1. amorphous InGaZnO4 (a-InGaZnO4), O atom (bonded to 2 In, 1 Ga and 1 Zn; 2.75 Å from the defect) at an O vacancy holding two H (charge +2; as one H on metal and a hydroxyl; the missing O was bonded to 3 In; nearest metals In at 2.0 Å, In at 2.1 Å, In at 2.3 Å, Zn at 3.1 Å and In at 3.2 Å): r²SCAN (remark: such values missed their lab check; a learned potential made the glass) NQCC C_Q for ¹⁷O -2.12 MHz, electric field gradient asymmetry parameter 0.47
2. amorphous indium gallium zinc oxide with an atomic ratio of In:Ga:Zn = 5:1:6, O atom (of a hydroxyl; neighbours In at 2.15 Å (which has 5 O), In at 2.20 Å (6 O), Zn at 2.27 Å (5 O); H at 0.973 Å; 0.97 Å from the defect) at interstitial H (charge +1; as a hydroxyl; nearest metals Zn at 2.3 Å, In at 2.4 Å, In at 2.5 Å, Zn at 2.6 Å and In at 3.0 Å): LAK on r2SCAN geometries (remark: such values missed their lab check; a learned potential made the glass) NQCC C_Q for ¹⁷O -5.64 MHz, electric field gradient asymmetry parameter 0.13
3. amorphous indium gallium zinc oxide with an atomic ratio of In:Ga:Zn = 2:3:1, O atom (bonded to 2 In and 1 Ga; 3.72 Å from the defect) at an O vacancy (charge 0; the missing O was bonded to 1 In, 1 Ga and 1 Zn; nearest metals Ga at 1.4 Å, Zn at 2.0 Å, In at 2.0 Å, In at 3.3 Å and Zn at 3.4 Å): r²SCAN (remark: such values missed their lab check; a learned potential made the glass) NQCC C_Q for ¹⁷O 4.64 MHz, electric field gradient asymmetry parameter 0.86
4. amorphous In-Zn oxide (In:Zn = 1:3), O atom (bonded to 2 In and 2 Zn at 1.95 to 2.25 Å), defect-free, quenched sample 1: r²SCAN (remark: such values missed their lab check; a learned potential made the glass) NQCC C_Q for ¹⁷O 3.75 MHz, electric field gradient asymmetry parameter 0.23
5. Ga-Zn-O in the amorphous phase (Ga:Zn at. ratio 1:1), O atom (of a hydroxyl; neighbours Zn at 1.97 Å (which has 4 O), Zn at 1.98 Å (4 O), Zn at 2.26 Å (4 O); H at 0.973 Å; 0.97 Å from the defect) at interstitial H (charge -1; as a hydroxyl; nearest metals Zn at 2.5 Å, Ga at 2.6 Å, Zn at 2.6 Å, Zn at 2.6 Å and Zn at 2.6 Å): LAK on r2SCAN geometries (remark: such values missed their lab check; a learned potential made the glass; it may ionize in a larger cell; metals trap two of the electrons, and in HSE06 such forms are almost never as stable as charge +1; includes a lasting rearrangement of the glass) NQCC C_Q for ¹⁷O -5.97 MHz, electric field gradient asymmetry parameter 0.60
6. In-Ga-O in the amorphous phase (In:Ga at. ratio 3:1), O atom (neighbours In at 2.07 Å (which has 4 O), In at 2.15 Å (6 O), In at 2.20 Å (6 O); 2.83 Å from the defect) at an O vacancy (charge 0; the missing O was bonded to 2 In and 1 Ga; nearest metals Ga at 1.6 Å, In at 2.0 Å, In at 2.2 Å, Ga at 3.0 Å and In at 3.5 Å): LAK on r2SCAN geometries (remark: such values missed their lab check; a learned potential made the glass) NQCC C_Q for ¹⁷O 2.40 MHz, electric field gradient asymmetry parameter 0.46
7. amorphous In-Ga-Zn oxide (In:Ga:Zn = 1:3:6), O atom (bonded to 1 In, 1 Ga and 2 Zn; 2.99 Å from the defect) at an O vacancy holding one H (charge +1; as H on metal; the missing O was bonded to 1 In, 1 Ga and 2 Zn; nearest metals Ga at 1.9 Å, Zn at 2.0 Å, Zn at 2.4 Å, In at 2.8 Å and Zn at 3.6 Å): r²SCAN (remark: such values missed their lab check; a learned potential made the glass) NQCC C_Q for ¹⁷O -2.13 MHz, electric field gradient asymmetry parameter 0.75